Within r2SCAN, pyrite-type PtP2 [Pa-3] is found to have a shear modulus of 133 GPa, a Young's modulus of 324 GPa, a Poisson ratio of 0.22, a density of 9.10 g/cm³, a hydrostatic bulk modulus of 192 GPa and a universal anisotropy index of 0.35. Experiment gives it a density of 9.238 g/cm³ (300 K).
Within r2SCAN+rVV10, cubic K3Bi [Fm-3m] is found to have a shear modulus of 8.1 GPa, a Young's modulus of 20.4 GPa, a Poisson ratio of 0.26, a density of 3.49 g/cm³, a hydrostatic bulk modulus of 14.3 GPa and a universal anisotropy index of 4.4. When K3Bi (hexagonal, P63/mmc) is measured, the density is 2.98 g/cm³ (calculated (X-ray) density).